crystal; case; method; remark; common logarithm of an upper bound on the high-pressure-limit rate constant in s⁻¹ at 200 °C; common logarithm of an upper bound on the high-pressure-limit rate constant in s⁻¹ at 300 °C; common logarithm of an upper bound on the high-pressure-limit rate constant in s⁻¹ at 400 °C
the gas-phase reaction SnMe2F2 → SnMeF2 + Me; -; a collision-limit estimate on PBE0-D3(BJ); not checked against measurements; -12.4; -7.0; -3.2
the gas-phase reaction Cu(allyl) → Cu + allyl; -; a collision-limit estimate on ωB97M-V//PBE0-D3(BJ); not checked against measurements; -3.8; -0.4; 1.9
gas-phase reaction MnCp(CO)2(CNMe) → MnCp(CO)2 + CNMe; CNMe: methyl isocyanide; a collision-limit estimate on CCSD(T)//PBE0-D3(BJ); "not checked against measurements; a ground state's spin is unsure"; -6.0; -1.6; 1.5
gas-phase reaction AlF3(CO) → AlF3 + CO; -; a collision-limit estimate on r2SCAN-D4//PBE0-D3(BJ); not checked against measurements; 9.6; 10.8; 11.7
gas-phase reaction BiMe2(hmds) → BiMe2 + hmds; hmds: bis(trimethylsilyl)amido; a collision-limit estimate on CCSD(T)//PBE0-D3(BJ); not checked against measurements; -8.0; -3.0; 0.5
gas-phase reaction MoF2Cl3 → MoFCl3 + F; -; a collision-limit estimate on ωB97M(2)//PBE0-D3(BJ); not checked against measurements; -20.7; -14.1; -9.4
gas-phase reaction Ru(acac)2(CO)2 → Ru(acac)(CO)2 + acac; acac: acetylacetonato; a collision-limit estimate on PBE0-D3(BJ); not checked against measurements; -10.8; -5.1; -1.1
gas-phase reaction ReCl → Re + Cl; -; a collision-limit estimate on CCSD(T)//PBE0-D3(BJ); "not checked against measurements; a ground state's spin is unsure"; -16.8; -11.4; -7.5
gas-phase reaction [Sc(OSiMe3)3]2 → 2 Sc(OSiMe3)3; -; a collision-limit estimate on ωB97M-V//PBE0-D3(BJ); not checked against measurements; -8.7; -2.7; 1.5
gas-phase reaction Ca(allyl)2 → Ca(allyl) + allyl; -; a collision-limit estimate on PBE0-D3(BJ); not checked against measurements; -7.7; -3.0; 0.2
gas-phase reaction TiCl3I → TiCl2I + Cl; -; a collision-limit estimate on ωB97M(2)//PBE0-D3(BJ); not checked against measurements; -24.8; -17.5; -12.4
gas-phase reaction HfPh(NMe2)3 → Hf(NMe2)3 + Ph; -; a collision-limit estimate on ωB97M-V//PBE0-D3(BJ); not checked against measurements; -23.7; -16.2; -10.9
gas-phase reaction Cr(CO)5(py) → Cr(CO)5 + pyridine; py: pyridine; a collision-limit estimate on r2SCAN-D4//PBE0-D3(BJ); not checked against measurements; 3.1; 5.9; 7.9
gas-phase reaction Cr(CO)5(NH3) → Cr(CO)4(NH3) + CO; -; a collision-limit estimate on ωB97M-V//PBE0-D3(BJ); not checked against measurements; 3.8; 6.4; 8.3
gas-phase reaction WO2(OMe)2 → WO2(OMe) + OMe; -; a collision-limit estimate on ωB97M-V//PBE0-D3(BJ); not checked against measurements; -28.5; -20.2; -14.3
the gas-phase reaction MoF4Cl → MoF4 + Cl; -; a collision-limit estimate on PBE0-D3(BJ); not checked against measurements; -11.9; -6.9; -3.4
gas-phase reaction AlBr3(OMe2) → AlBr3 + Me2O; -; a collision-limit estimate on ωB97M-V//PBE0-D3(BJ); not checked against measurements; 3.6; 6.1; 7.8
gas-phase reaction [CdH2]2 → 2 CdH2; -; a collision-limit estimate on ωB97M-V//PBE0-D3(BJ); "not checked against measurements; the dimer is a loose pair"; 11.7; 12.2; 12.5
gas-phase reaction PdCl2(cod) → PdCl2 + cod; cod: 1,5-cyclooctadiene; a collision-limit estimate on CCSD(T)//PBE0-D3(BJ); "not checked against measurements; spin-orbit coupling is treated only roughly; a large T1 diagnostic"; -13.8; -8.0; -3.9
the gas-phase reaction [NiCl2]2 → 2 NiCl2; -; a collision-limit estimate on ωB97M(2)//PBE0-D3(BJ); "not checked against measurements; a ground state's spin is unsure"; 2.7; 5.2; 7.0
gas-phase reaction AlCl2(acac) → AlCl2 + acac; acac: acetylacetonato; a collision-limit estimate on ωB97M-V//PBE0-D3(BJ); not checked against measurements; -44.1; -32.7; -24.7
gas-phase reaction SnH3(hmds) → SnH3 + hmds; hmds: bis(trimethylsilyl)amido; a collision-limit estimate on ωB97M-V//PBE0-D3(BJ); not checked against measurements; -17.4; -11.0; -6.5
gas-phase reaction SiF3Cl → SiF2Cl + F; -; a collision-limit estimate on ωB97M(2)//PBE0-D3(BJ); not checked against measurements; -55.4; -42.6; -33.6
gas-phase reaction BEt3 → BEt2 + Et; -; a collision-limit estimate on PBE0-D3(BJ); not checked against measurements; -23.4; -15.7; -10.2
gas-phase reaction GeCl3(OtBu) → GeCl3 + OtBu; -; a collision-limit estimate on PBE0-D3(BJ); not checked against measurements; -17.7; -11.1; -6.5
the gas-phase reaction Zr(NMe2)3(NEt2) → Zr(NMe2)3 + NEt2; -; a collision-limit estimate on r2SCAN-D4//PBE0-D3(BJ); not checked against measurements; -17.7; -11.2; -6.6
gas-phase reaction PH2(CF3) → PH2 + CF3; -; a collision-limit estimate on ωB97M-V//PBE0-D3(BJ); not checked against measurements; -15.9; -9.9; -5.8
gas-phase reaction BH3(NH2Me) → BH3 + MeNH2; -; a collision-limit estimate on ωB97M-V//PBE0-D3(BJ); not checked against measurements; 2.5; 5.1; 7.0
gas-phase reaction BHF2 → BHF + F; -; a collision-limit estimate on CCSD(T)//PBE0-D3(BJ); not checked against measurements; -61.9; -48.0; -38.3
the gas-phase reaction Zr(NMe2)3(hmds) → Zr(NMe2)3 + hmds; hmds: bis(trimethylsilyl)amido; a collision-limit estimate on ωB97M(2)//PBE0-D3(BJ); not checked against measurements; -30.2; -21.2; -14.9
the gas-phase reaction YCl2(NHMe) → YCl2 + NHMe; -; a collision-limit estimate on PBE0-D3(BJ); not checked against measurements; -23.1; -15.8; -10.7
gas-phase reaction ScCl3(thf) → ScCl3 + THF; thf: tetrahydrofuran; a collision-limit estimate on ωB97M(2)//PBE0-D3(BJ); not checked against measurements; -0.4; 2.8; 5.1